First-principles data

| Formula | Space group | Case | Functional | Remark | Result |
|---|---|---|---|---|---|
| Ca2Pd3Au | R-3m | neutral Ca vacancy, 24-atom cell | DFT (LDA) | - | density of states within about 0.4 eV of the Fermi energy 0.435 states/eV per atom |
| intermetallic HfRhPdSn | F-43m | - | optB86b-vdW | - | density of states within about 0.4 eV of the Fermi energy 0.586 states/eV per atom |
| intermetallic LaPd4Al3 | C2/m | - | DFT-PBEsol | - | density of states within about 0.4 eV of the Fermi energy 0.485 states/eV per atom |
| 4H-Ag | P63/mmc | Si substituting for Ag (site 1 of 2), 1 in 36 | HSE03 | - | density of states within about 0.4 eV of the Fermi energy 0.241 states/eV per atom |
| Co2FeAl | Fm-3m | Sn substituting for Al, 1 in 8 | DFT-r2SCAN | doubtful | density of states within about 0.4 eV of the Fermi energy 0.320 states/eV per atom; degree of spin polarisation around EF 11.83 % |
| nickel arsenide Ni5As | C2/m | - | v2-sregTM | - | density of states within about 0.4 eV of the Fermi energy 1.274 states/eV per atom |
| intermetallic Au6CuIn3 | R-3 | Pd_Au (next to 5 Au, 1 Cu and 5 In), 1 in 24 | vdW-DF-cx | - | density of states within about 0.4 eV of the Fermi energy 0.311 states/eV per atom |
| titanium carbide Ti2C | Fd-3m | S_C, 25% S | DFT (LDA) | - | density of states within about 0.4 eV of the Fermi energy 0.853 states/eV per atom |
| intermetallic Zr4FeCo | I422 | - | optB88-vdW | - | density of states within about 0.4 eV of the Fermi energy 1.066 states/eV per atom |
| intermetallic Hf3Co2Zn3 | P31m | - | r2SCAN+rVV10 | - | density of states within about 0.4 eV of the Fermi energy 0.633 states/eV per atom |
| CoNi5Ge2 | Pbam | Zn substituting for Ge, 1 in 8 | DFT-r2SCAN | - | density of states within about 0.4 eV of the Fermi energy 0.590 states/eV per atom; degree of spin polarisation around EF -39.24 %; net spin magnetisation per cell 7.835 μB |
| calcium iron germanide CaFe6Ge6 | P6/mmm | - | DFT-r2SCAN | doubtful: the run may have ended in a false, metastable or unconverged electronic or spin state | density of states within about 0.4 eV of the Fermi energy 0.614 states/eV per atom; largest atomic spin magnetic moment 2.318 μB |
| strontium ruthenium iron oxide Sr4RuFeO8 | Cmmm | - | DFT-r2SCAN | - | density of states within about 0.4 eV of the Fermi energy 0.098 states/eV per atom; degree of spin polarisation around EF 52.27 %; largest atomic spin magnetic moment 3.887 μB |
| intermetallic RuCo2Ni | P-6m2 | In_Ru, 1 in 9 | DFT-r2SCAN | - | density of states within about 0.4 eV of the Fermi energy 0.968 states/eV per atom; degree of spin polarisation around EF -34.51 %; net spin magnetisation per cell 44.13 μB; largest atomic spin magnetic moment 2.000 μB |
| intermetallic TiCu2Al | Fm-3m | - | SCAN | - | density of states within about 0.4 eV of the Fermi energy 0.389 states/eV per atom |
| VCoSi | P-62m | - | mBEEF | - | density of states within about 0.4 eV of the Fermi energy 0.667 states/eV per atom; degree of spin polarisation around EF 12.16 %; largest atomic spin magnetic moment 0.986 μB |